Computed values

GGA-PBEsol predicts that CoMnLa2Si2 [#115] has an a-axis length of 4.062 Å, a c of 7.005 Å, a ρ of 6.432 g/cm³, an average nearest-neighbor distance of 2.545 Å and a mean Si–neighbor distance (4 nearest neighbors) of 2.321 Å.
GGA-PBEsol gives GeSiAs2O [Cc] an a-axis length of 10.53 Å, a b lattice parameter of 6.348 Å, a c of 6.098 Å, a ρ of 4.343 g/cm³, an average nearest-neighbor distance of 1.981 Å and a ∠(a, c) of the conventional cell of 90.44 degrees.
PBE+D3(BJ) predicts that a sheet of PtSSe (two layers, parallel, S over S) has an a-axis length of 3.644 Å, an average nearest-neighbor distance of 2.448 Å, a thickness excluding van der Waals radii of 7.412 Å and a center-to-center interlayer distance of 4.858 Å.
PBE+D3(BJ) gives a sheet of GaInSe2 an a-axis length of 3.891 Å, an average nearest-neighbor distance of 2.573 Å and a thickness excluding van der Waals radii of 5.133 Å.
rev-vdW-DF2 predicts that a sheet of germanium carbide (two monolayers in the same orientation, carbon above germanium) has an a-axis length of 3.230 Å, an average nearest-neighbor distance of 1.865 Å, a thickness excluding van der Waals radii of 3.510 Å and a center-to-center interlayer distance of 3.502 Å.
PBE+D3(BJ) predicts that a sheet of HfSeTe (bilayer, one layer rotated by 180°, Te directly above Hf) has an a-axis length of 3.808 Å, an average nearest-neighbor distance of 2.736 Å, a thickness excluding van der Waals radii of 9.888 Å and a center-to-center interlayer distance of 6.518 Å.
PBE+D3(BJ) gives a sheet of HfSTe (two layers, parallel, S over Te) an a-axis length of 3.666 Å, an average nearest-neighbor distance of 2.665 Å, a thickness excluding van der Waals radii of 10.51 Å and a center-to-center interlayer distance of 7.104 Å.
PBE+D3(BJ) predicts that a sheet of indium monosulfide (parallel-stacked bilayer, S on top of S) has an a-axis length of 3.864 Å, an average nearest-neighbor distance of 2.532 Å, a thickness excluding van der Waals radii of 13.99 Å and a center-to-center interlayer distance of 8.801 Å.
GGA-PBEsol gives Au [Fm-3m] an a-axis length of 4.080 Å, a ρ of 19.26 g/cm³, an average nearest-neighbor distance of 2.885 Å and a mean Au–neighbor distance (12 nearest neighbors) of 2.885 Å. In the lab, it shows a = 4.079 Å (fcc, 298 K, X-ray diffraction) and a density of 19.3 g/cm³ (fc cubic, 293 K).
r2SCAN+D3(BJ) predicts that a sheet of gallium(II) sulfide (two monolayers stacked with a 180° twist, sulfur over hollow sites) has an a-axis length of 3.576 Å, an average nearest-neighbor distance of 2.327 Å, a thickness excluding van der Waals radii of 12.36 Å and a center-to-center interlayer distance of 7.779 Å.
PBE+D3(BJ) predicts that a sheet of Bi2Se2Te (two layers, turned 180°, Se over Se) has an a-axis length of 4.195 Å, an average nearest-neighbor distance of 2.939 Å, a thickness excluding van der Waals radii of 18.19 Å and a center-to-center interlayer distance of 10.87 Å.
LDA predicts that cubic MoZnSr2O6 has an a-axis length of 7.817 Å, a ρ of 6.015 g/cm³, an average nearest-neighbor distance of 2.079 Å and a mean Sr–neighbor distance (12 nearest neighbors) of 2.764 Å.
PBE+D3(BJ) predicts that a sheet of CoO2 (two layers, turned 180°, O over Co) has an a-axis length of 2.806 Å, an average nearest-neighbor distance of 1.871 Å, a thickness excluding van der Waals radii of 6.347 Å and a center-to-center interlayer distance of 4.471 Å.
GGA-PBEsol gives HfSiC2 [#186] an a-axis length of 3.345 Å, a c of 10.71 Å, a ρ of 7.375 g/cm³, an average nearest-neighbor distance of 1.945 Å and a mean Hf–neighbor distance (4 nearest neighbors) of 2.112 Å.
r2SCAN+D3(BJ) predicts that a sheet of WSTe has an a-axis length of 3.349 Å, an average nearest-neighbor distance of 2.523 Å and a thickness excluding van der Waals radii of 3.370 Å.
PBE+D3(BJ) predicts that a sheet of SnSSe (bilayer, one layer rotated by 180°, Se directly above Sn) has an a-axis length of 3.742 Å, an average nearest-neighbor distance of 2.639 Å, a thickness excluding van der Waals radii of 9.066 Å and a center-to-center interlayer distance of 5.988 Å.